Crystal	Case	Theory	Remark	Fraction of the bulk out-of-plane polarization retained at the center of the film [%]
wurtzite-phase Zn0.67Mg0.33O(0001) layer between two iridium (111) contacts held at the same potential	single-domain ordered-alloy slab with 8 cation planes, minority cations forming zigzag chains, fcc iridium strained to fit the slab, atomically abrupt interfaces	r²SCAN+rVV10	not checked against measurements; a band edge is near the Fermi level in r2SCAN+rVV10, so carriers may spill into the film	103
wurtzite-phase Al0.67Sc0.33N(0001) layer between two aluminum (111) contacts held at the same potential	8 cation planes thick, ordered alloy with zigzag chains of the rarer cation, fcc Al strained to fit the film, abrupt single-domain model, with 1/3 H added for each outermost cation at its top interface, polarized toward the top interface	r²SCAN+rVV10	not checked against measurements; an electrode reconstructed	100
MFM capacitor at V = 0 (film: Pca21 Hf0.5Zr0.5O2 (001), both electrodes: Mo (110))	8 cation planes thick, ordered alloy, bcc Mo strained to fit the film, abrupt single-domain model, polarization counted from cubic fluorite, with 1/6 O removed for each outermost cation at its top interface, polarized away from the top interface	r²SCAN+rVV10	not checked against measurements	97
MFM capacitor at V = 0 (film: Pca21 Hf0.5Zr0.5O2 (001), both electrodes: Ir (111))	idealized single-domain stack with sharp interfaces, ordered alloy film of 8 cation planes, its in-plane lattice imposed on cubic close-packed Ir, polarization taken as the change from cubic fluorite	r²SCAN+rVV10	not checked against measurements; the electrode is strained by up to 6.7%	106
a shorted capacitor of wurtzite Al0.67Sc0.33N (0001) between Pt(111) electrodes	8 cation planes thick, ordered alloy with zigzag chains of the rarer cation, fcc Pt strained to fit the film, abrupt single-domain model, with Al in place of all the outermost cations at its top interface, polarized toward the top interface	r²SCAN+rVV10	not checked against measurements	100
shorted AlN thin-film capacitor (wurtzite structure, (0001) orientation) with TiB2(0001) electrodes terminated by titanium	8 cation layers thick, AlB2-type TiB2 strained to match the film, abrupt interfaces, single domain	r²SCAN+rVV10	not checked against measurements	104
shorted MFM stack of IrAl(110)/o-HfO2(001) (Pca21)/IrAl(110)	thickness 8 cation planes, CsCl-structured IrAl strained in plane to the ferroelectric, atomically sharp interfaces, monodomain, polarization with respect to the cubic fluorite phase	r²SCAN+rVV10	not checked against measurements	103
short-circuited TiN(111)/Hf0.5Zr0.5O2(001)/TiN(111) capacitor with a polar Pca2_1 film and Ti-terminated electrodes	NaCl-type TiN strained onto a cation-ordered film of 6 cation planes, sharp-interface monodomain model, polarization relative to the cubic CaF₂-type structure	r²SCAN+rVV10	not checked against measurements; the film is so thin that its interfaces distort its middle; the film became distorted at an interface	83
wurtzite-phase GaN(0001) film with top and bottom NiAl(110) electrodes shorted together	8 cation layers thick, CsCl-type NiAl strained to match the film, abrupt interfaces, single domain	r²SCAN+rVV10	not checked against measurements; a band edge is near the Fermi level in r2SCAN+rVV10, so carriers may spill into the film	101
a shorted capacitor of polar (Pca21) HfO2 (001) between Zr-ended ZrN(111) electrodes	8 cation planes thick, rock-salt ZrN strained to fit the film, abrupt single-domain model, polarization counted from cubic fluorite	r²SCAN+rVV10	not checked against measurements; the electrode is strained by up to 6.9%	92
short-circuited HfN(111)/wz-Al0.67Sc0.33N(0001)/HfN(111) heterostructure with each electrode terminated by its Hf plane	thickness = 8 cation planes, lower-concentration cation in ordered zigzag chains, misfit strain applied to the rock-salt HfN electrodes, abrupt interfaces and a single domain assumed	r²SCAN+rVV10	not checked against measurements; a band edge is near the Fermi level in r2SCAN+rVV10, so carriers may spill into the film	97
a shorted capacitor of polar (Pca21) ZrO2 (111) between N-ended MoN(0001) electrodes	6 cation planes thick, NiAs-type MoN strained to fit the film, abrupt single-domain model, polarization counted from cubic fluorite	r²SCAN+rVV10	not checked against measurements; an electrode reconstructed; the film became distorted at an interface	82
a shorted capacitor of tetragonal (P4mm) BaTiO3 (001) between Ir-ended IrAl(001) electrodes	17 cation planes thick, ending in TiO2, CsCl-type IrAl strained to fit the film, abrupt single-domain model	r²SCAN+rVV10	not checked against measurements; the electrode is strained by up to 6.2%; carriers spilled into the film in r2SCAN+rVV10, so barriers and fields reflect a pinned band edge, not the interface	80
shorted GaN thin-film capacitor (wurtzite structure, (0001) orientation) with MoN(0001) electrodes terminated by nitrogen	8 cation layers thick, NiAs-type MoN strained to match the film, abrupt interfaces, single domain	r²SCAN+rVV10	not checked against measurements; an electrode reconstructed; carriers spilled into the film in r2SCAN+rVV10, so barriers and fields reflect a pinned band edge, not the interface	104
a shorted capacitor of tetragonal (P4mm) BaTiO3 (001) between Pt(001) electrodes	21 cation planes thick, ending in TiO2, fcc Pt strained to fit the film, abrupt single-domain model	r²SCAN+rVV10	not checked against measurements; carriers spilled into the film in r2SCAN+rVV10, so barriers and fields reflect a pinned band edge, not the interface	83
shorted MFM stack of NbN(110)/o-Hf0.5Zr0.5O2(001) (Pca21)/NbN(110)	NaCl-type NbN strained onto a cation-ordered film of 8 cation planes, sharp-interface monodomain model, polarization relative to the cubic CaF₂-type structure	r²SCAN+rVV10	not checked against measurements	67
short-circuited Al(001)/PbZr0.5Ti0.5O3(001)/Al(001) capacitor with a tetragonal P4mm film	17 cation planes thick, ending in (Zr,Ti)O2, ordered alloy, fcc Al strained to fit the film, abrupt single-domain model	r²SCAN+rVV10	not checked against measurements; carriers spilled into the film in r2SCAN+rVV10, so barriers and fields reflect a pinned band edge, not the interface	107
a shorted capacitor of wurtzite AlN (0001) between W(110) electrodes	8 cation planes thick, bcc W strained to fit the film, abrupt single-domain model	r²SCAN+rVV10	not checked against measurements	102
short-circuited TiN(111)/wz-Al0.67Sc0.33N(0001)/TiN(111) heterostructure with each electrode terminated by its Ti plane	thickness = 8 cation planes, lower-concentration cation in ordered zigzag chains, misfit strain applied to the rock-salt TiN electrodes, abrupt interfaces and a single domain assumed	r²SCAN+rVV10	not checked against measurements; the electrode is strained by up to 5.6%	106
short-circuited Pt(001)/PbTiO3(001)/Pt(001) capacitor with a tetragonal P4mm film	17 cation-containing layers, PbO facing the electrodes, film at -1% equibiaxial strain, face-centred cubic Pt strained into registry with it, atomically abrupt, monodomain	r²SCAN+rVV10	not checked against measurements	96
wurtzite-phase AlN(0001) layer between two platinum (111) contacts held at the same potential	16 cation layers thick, fcc Pt strained to match the film, abrupt interfaces, single domain	r²SCAN+rVV10	not checked against measurements; an electrode reconstructed	100
wurtzite-phase GaN(0001) layer between two tungsten (110) contacts held at the same potential	8 cation planes thick, bcc W strained to fit the film, single domain	r²SCAN+rVV10	not checked against measurements; an interface reacted; a band edge is near the Fermi level in r2SCAN+rVV10, so carriers may spill into the film	102
shorted Hf0.5Zr0.5O2-based FeCAP (Pca21 phase, (001) orientation) with Ta(001) electrodes	single-domain ordered-alloy slab with 8 cation planes, bcc tantalum strained to fit it, atomically abrupt interfaces, polarization measured from the cubic fluorite structure	r²SCAN+rVV10	not checked against measurements	95
short-circuited thin-film capacitor of (001)-oriented P4mm KNbO3 contacted by the LaO planes of two LaNiO3(001) electrodes	monodomain ferroelectric of 17 cation planes with NbO2 terminations, cubic-perovskite-type LaNiO3 epitaxially strained to it, atomically sharp interfaces	r²SCAN+rVV10	not checked against measurements; carriers spilled into the film in r2SCAN+rVV10, so barriers and fields reflect a pinned band edge, not the interface	41
(001)-oriented ferroelectric PbTiO3 film (P4mm) sandwiched between short-circuited cobalt-terminated CoAl(001) electrodes	single-domain TiO2-terminated slab, 17 cation layers thick, CsCl-type CoAl constrained to the slab's in-plane lattice, abrupt contacts	r²SCAN+rVV10	not checked against measurements; carriers spilled into the film in r2SCAN+rVV10, so barriers and fields reflect a pinned band edge, not the interface	81
short-circuited thin-film capacitor of (001)-oriented P4mm BaTiO3 contacted by the SrO planes of two SrRuO3(001) electrodes	17-cation-layer film, TiO2 termination, biaxial epitaxial strain of -2.2%, SrRuO3 (cubic perovskite) strained to the film lattice, abrupt monodomain model	r²SCAN+rVV10	not checked against measurements; a band edge is near the Fermi level in r2SCAN+rVV10, so carriers may spill into the film	78
shorted AlN thin-film capacitor (wurtzite structure, (0001) orientation) with WN(0001) electrodes terminated by nitrogen	8 cation layers thick, NiAs-type WN strained to match the film, abrupt interfaces, single domain	r²SCAN+rVV10	not checked against measurements; an electrode reconstructed	100
a shorted capacitor of wurtzite Al0.67Sc0.33N (0001) on Ti-ended TiN(111) and under Al(111)	8 cation planes thick, ordered alloy with zigzag chains of the rarer cation, rock-salt TiN and fcc Al strained to fit the film, abrupt single-domain model, polarized toward the top interface	r²SCAN+rVV10	not checked against measurements; the bottom electrode is strained by up to 5.6%	102
shorted Ga0.67Sc0.33N thin-film capacitor (wurtzite structure, (0001) orientation) with MoN(0001) electrodes terminated by nitrogen	8 cation layers thick, ordered alloy with zigzag minority-cation chains, NiAs-type MoN strained to match the film, abrupt interfaces, single domain	r²SCAN+rVV10	not checked against measurements; an electrode reconstructed	99
MFM capacitor at V = 0 (film: Pca21 Hf0.5Zr0.5O2 (001), both electrodes: W (110))	8 cation planes thick, ordered alloy, bcc W strained to fit the film, abrupt single-domain model, polarization counted from cubic fluorite, with 1/2 O removed and 1/2 N added for each outermost cation at its top interface, polarized away from the top interface	r²SCAN+rVV10	not checked against measurements	107
a shorted capacitor of polar (Pca21) Hf0.5Zr0.5O2 (001) between B-ended TiB2(0001) electrodes	8 cation planes thick, ordered alloy, AlB2-type TiB2 strained to fit the film, abrupt single-domain model, polarization counted from cubic fluorite	r²SCAN+rVV10	not checked against measurements	120
metal–ferroelectric–metal stack (P4mm PbTiO3 (001) film, VN (001) electrodes, short-circuited)	17 cation planes thick, ending in PbO, rock-salt VN strained to fit the film, abrupt single-domain model	r²SCAN+rVV10	not checked against measurements; the electrode is strained by up to 5.3%; carriers spilled into the film in r2SCAN+rVV10, so barriers and fields reflect a pinned band edge, not the interface	102